Computed values

β-Si$_{3}$N$_{4}$ (P6$_{3}$/m), Ge$_{Si}$-O$_{i}$ associate, charge -1, spin 1/2, about C1 symmetry, nucleus: N with 3 Si at 1.74 to 1.75 Å, 2.54 Å from the atom with the most spin; PBEsol on HSE06 geometries (remark: this charge is never the stable one); isotropic ¹⁴N hyperfine coupling a: 4.23 MHz; axial ¹⁴N hyperfine coupling b (A∥ = a + 2b): 3.77 MHz; quadrupole coupling eQVzz/h of ¹⁴N: -2.11 MHz; net spin on the atom (in its Voronoi cell): 0.067 electrons